Simulation summary

PBEsol gives MgAl2HfO6 (P4/mmm) a mean electron effective mass of 0.35 electron masses.
HSE06@PBE predicts that a freestanding sheet of InGa5Te5Se (biaxial in-plane strain ε = +0.75%) (remark: doubtful) has an ionization potential of 5.64 eV.
GFN1-xTB (tight binding) gives GeCSi6 (Pm) a volume of 19.2 Å³ per atom.
GFN1-xTB (tight binding) predicts that ordered AlP0.5As0.5 (P3m1) has a volume of 21.4 Å³ per atom.
PBEsol predicts that ordered Ta0.5Nb0.5C (C2/c) has a density of 11.26 g/cm³, a mean distance to the nearest neighbour of 2.218 Å, a lattice constant a of 10.89 Å, a lattice constant b of 6.289 Å, a lattice constant c of 5.442 Å and a β of the conventional cell of 109.5 °.
GFN1-xTB (tight binding) gives GeSi2N4 (Pm) (+4.5% shear strain between [010] and [100]) a hole mass (harmonic mean over directions) of 1.978 m_e, an energy relative to the unstrained cell of 4.656 meV/atom and a shear stress of 2.807 GPa.
rigid-ion Morse (force field) predicts that ordered Sr0.5Ca0.5Zr0.5Ti0.5O3 (P4_2/m) has an energy relative to the I-4 order of 3.282 meV/atom.
rev-vdW-DF2 gives MoReS2Te2 (P-6m2) (P = 4.5 GPa) a density of states within about 0.2 eV of the Fermi level of 0.362 states/eV per atom.
rev-vdW-DF2 gives LiSn2SbBr8 (P4mm) a density of 3.531 g/cm³, a mean distance to the nearest neighbour of 2.724 Å, a lattice constant a of 5.607 Å, a lattice constant c of 15.04 Å and a mean distance from the Li site to its first shell of neighbours of 2.403 Å.
PBEsol predicts that ilmenite NaBiO3 (R-3) (remark: doubtful) has a hole mass (harmonic mean over directions) of 4.544 m_e.
rev-vdW-DF2 predicts that Cr2OTeCl2 (Pmm2) has a lattice constant a of 3.158 Å, a lattice constant b of 5.620 Å, a lattice constant c of 7.555 Å, a density of 3.945 g/cm³ and a mean distance to the nearest neighbour of 2.241 Å.
r2SCAN gives MnCoNi6 (C2/m) a density of states within about 0.2 eV of the Fermi level of 0.869 states/eV per atom, a spin polarisation near the Fermi level of -66.55 % and a largest spin moment on one atom of 3.649 μB.